optB86b-vdW gives SnSSe stacked AbC BaC on a ZrS2 layer, its S side down and Se side up (S-Sn-Se) (stacking written from the bottom layer up, anion sites capitalized, lattice mismatch fully accommodated by strain) (remark: not checked against measurements) an electrostatic potential step (vacuum above minus below) of 285.4 mV, an interlayer shear mode of rigid layers of 15.2 cm-1 and an interlayer breathing mode of rigid layers of 33.8 cm-1.
HSE06-D3(BJ) on r2SCAN+rVV10 geometries predicts that a bilayer of GaSe-type GaInS2 (S-Ga-In-S from the bottom) on SnSe2 in AbC BccB stacking (sites lettered from the bottom, anions in capitals, strained to a common lattice) (remark: not checked against measurements) has an electrostatic potential step (vacuum above minus below) of -351.1 mV.